Computed values

gallium arsenide GaAs in F4̄3m, interstitial Li at the core of the 30° Shockley partial dislocation with As core atoms, Burgers vector 1/6⟨112⟩, line along ⟨110⟩, glide plane (111), core structure: glide set, with its core atoms paired along the line, one defect per 16.0 Å of line
functional: HSE06 on r2SCAN geometries
remark: the same calculation in r2SCAN missed its lab check in Si; includes the potential of a charged line, which depends on the cell
defect–dislocation interaction energy, attraction counted as positive, Fermi energy 0.12 eV above the valence band edge: -0.05 eV
defect–dislocation interaction energy, attraction counted as positive, Fermi energy 0.93 eV above the valence band edge: 0.95 eV

W in Im3̄m, W-site Sn at an edge dislocation with b ∥ ⟨100⟩, Burgers vector b = ⟨100⟩, ξ = ⟨011⟩, glide on (011), linear defect density of 1 per 8.9 Å
functional: DFT-PBEsol
remark: the same calculation in r2SCAN missed its lab check
defect–dislocation binding energy, positive for attraction: 1.80 eV

Si in Fd3̄m, V substituting for Si at the 90° Shockley partial, Burgers vector 1/6⟨112⟩, line along ⟨110⟩, glide plane (111), core structure: glide set, with the single-period reconstruction, one defect per 15.4 Å of line
functional: HSE06 on r2SCAN geometries
remark: the same calculation in r2SCAN missed its lab check; the clean core has a lower form, which was corrected for
segregation energy from the bulk (charge state -1) to the dislocation core (charge state 0), Fermi level at mid-gap, sign chosen so that positive means attraction: 1.14 eV
binding energy to the dislocation in charge state 0 (positive = attractive): 1.49 eV
binding energy to the dislocation in charge state -1 (positive = attractive): 1.13 eV

indium phosphide InP in F4̄3m, substitutional Al on the In site at the In-core 30° Shockley partial, Burgers vector 1/6⟨112⟩, line along ⟨110⟩, glide plane (111), core structure: glide set, with its core atoms paired along the line, one defect per 16.7 Å of line
functional: HSE06 on r2SCAN geometries
remark: the same calculation in r2SCAN missed its lab check in Si
defect–dislocation interaction energy, attraction counted as positive, Fermi energy 0.83 eV above the valence band edge: 0.16 eV
defect–dislocation interaction energy, attraction counted as positive, Fermi energy 1.33 eV above the valence band edge: 0.14 eV